Calculations on the trirutile LiNbWO6 (100) surface (film 4.7 angstroms in thickness) with DFT-PBEsol yield a mean distance to the nearest neighbour of 1.806 Å, a distance between the film's outermost nuclei of 5.038 Å and a shortest distance between two atoms of 1.753 Å.
Calculations on the Heusler VCo2Ga (110) surface (film 4.0 angstroms in thickness) with DFT-PBEsol yield a mean distance to the nearest neighbour of 2.283 Å, a distance between the film's outermost nuclei of 2.499 Å and a shortest distance between two atoms of 2.215 Å.
Calculations on a (11-20) film of Li2TlAsI6 (thickness: approx. 11 Å, indexing: ordered cell, substitution: Br for outermost I) with DFT-PBEsol yield a mean distance to the nearest neighbour of 2.759 Å, a height between the outermost atoms of 9.593 Å and a distance from a replaced site to the nearest atom of the rest of the film of 2.507 Å.
With DFT-HSE06, we obtain for the InAl3P3As (010) surface (Cm) (film 6.0 angstroms in thickness) a mean distance to the nearest neighbour of 2.372 Å, a distance between the film's outermost nuclei of 4.494 Å and a shortest distance between two atoms of 2.313 Å.
With DFT-r2SCAN, we obtain for the CaPtCuGa2 (100) surface (I-4m2) (film 6.2 angstroms in thickness) a mean distance to the nearest neighbour of 2.550 Å, a distance between the film's outermost nuclei of 4.914 Å and a shortest distance between two atoms of 2.393 Å.
With DFT-PBEsol, we obtain for a (001) film of InSe (indium monoselenide) (thickness ≈ 9 Å, Al substituted for the outermost In) a mean distance to the nearest neighbour of 2.760 Å, a height between the outermost atoms of 5.748 Å and a distance from a replaced site to the nearest atom of the rest of the film of 2.645 Å.
With DFT-PBEsol, we obtain for a (101) film of Ti2Pd (thickness ≈ 12 Å, Hf substituted for the outermost Ti) a mean distance to the nearest neighbour of 2.699 Å, a height between the outermost atoms of 10.77 Å and a distance from a replaced site to the nearest atom of the rest of the film of 2.730 Å.
With HSE06+D3, we obtain for a sheet of LaOAt (P4/nmm) (number of layers: 1) a mean distance to the nearest neighbour of 2.780 Å, a height between the outermost atoms of 6.399 Å and a lattice constant a of 4.156 Å.
Calculations on the (010) surface of Cs2PdS2 (Immm) (7.4 Å film) with DFT-HSE06 yield a mean distance to the nearest neighbour of 2.713 Å, a distance between the film's outermost nuclei of 5.797 Å and a shortest distance between two atoms of 2.385 Å.
Calculations on the (100) surface of BeCdSe2 (Pna21) (10.1 Å film) with DFT-HSE06 yield a mean distance to the nearest neighbour of 2.288 Å, a distance between the film's outermost nuclei of 8.498 Å and a shortest distance between two atoms of 2.103 Å.
With DFT-r2SCAN, we obtain for the (110) surface of Nb2FePd (P4/mmm) (4.0 Å film) a mean distance to the nearest neighbour of 2.462 Å, a distance between the film's outermost nuclei of 1.964 Å and a shortest distance between two atoms of 2.406 Å.
With DFT-HSE06, we obtain for the NaMgCuF6 (11-20) surface (P312) (film 10.3 angstroms in thickness) (remark: doubtful: the run may have ended in a false, metastable or unconverged electronic or spin state) a mean distance to the nearest neighbour of 1.888 Å and a shortest distance between two atoms of 1.740 Å.
With DFT-r2SCAN, we obtain for the VNbCSn (11-20) surface (P-6m2) (film 7.9 angstroms in thickness) a mean distance to the nearest neighbour of 2.242 Å, a distance between the film's outermost nuclei of 7.045 Å and a shortest distance between two atoms of 1.946 Å.
Calculations on the Hg2Zn3Se4Te (010) surface (Imm2) (film 4.2 angstroms in thickness) with DFT-r2SCAN yield a mean distance to the nearest neighbour of 2.465 Å, a distance between the film's outermost nuclei of 3.053 Å and a shortest distance between two atoms of 2.368 Å.
Calculations on the In4AlP3Sb2 (100) surface (I-4m2) (film 4.3 angstroms in thickness) with DFT-HSE06 yield a mean distance to the nearest neighbour of 2.530 Å, a distance between the film's outermost nuclei of 3.919 Å and a shortest distance between two atoms of 2.476 Å.
Calculations on the ZrNb3N4 (11-20) surface (P-6m2) (film 4.5 angstroms in thickness) with DFT-r2SCAN yield a mean distance to the nearest neighbour of 2.037 Å, a distance between the film's outermost nuclei of 3.017 Å and a shortest distance between two atoms of 1.978 Å.
With DFT-PBEsol, we obtain for the (10-10) surface of IrNi5 (P-62m) (15.0 Å film) a mean distance to the nearest neighbour of 2.444 Å, a distance between the film's outermost nuclei of 13.54 Å and a shortest distance between two atoms of 2.395 Å.
With DFT-PBEsol, we obtain for the Co2ZnAl3 (101) surface (P4/mmm) (film 5.5 angstroms in thickness) a mean distance to the nearest neighbour of 2.393 Å, a distance between the film's outermost nuclei of 4.757 Å and a shortest distance between two atoms of 2.353 Å.
With DFT-r2SCAN, we obtain for the RuPt (110) surface (P4/mmm) (film 11.4 angstroms in thickness) a mean distance to the nearest neighbour of 2.655 Å, a distance between the film's outermost nuclei of 9.525 Å and a shortest distance between two atoms of 2.597 Å.
Calculations on the (110) surface plane of YbB6 (ytterbium hexaboride) (Pm-3m) (film 11.6 angstroms in thickness) with DFT-r2SCAN yield a mean distance to the nearest neighbour of 1.836 Å, a distance between the film's outermost nuclei of 10.45 Å and a shortest distance between two atoms of 1.624 Å.
With DFT-r2SCAN, we obtain for the TiNiGa (10-10) surface (P-62m) (film 11.6 angstroms in thickness) a mean distance to the nearest neighbour of 2.459 Å, a distance between the film's outermost nuclei of 10.11 Å and a shortest distance between two atoms of 2.407 Å.
With DFT-PBEsol, we obtain for the (001) surface of PuPt (Cmcm) (12.7 Å film) a mean distance to the nearest neighbour of 2.836 Å, a distance between the film's outermost nuclei of 10.57 Å and a shortest distance between two atoms of 2.805 Å.
With DFT-PBEsol, we obtain for a (10-10) film of Ti2Ge (thickness ≈ 12 Å, Zr substituted for the outermost Ti) a mean distance to the nearest neighbour of 2.601 Å, a height between the outermost atoms of 10.64 Å and a distance from a replaced site to the nearest atom of the rest of the film of 2.652 Å.
With DFT-HSE06, we obtain for the SrGaAlS4 (100) surface (P4/nbm) (film 11.0 angstroms in thickness) a mean distance to the nearest neighbour of 2.380 Å, a distance between the film's outermost nuclei of 9.945 Å and a shortest distance between two atoms of 2.244 Å.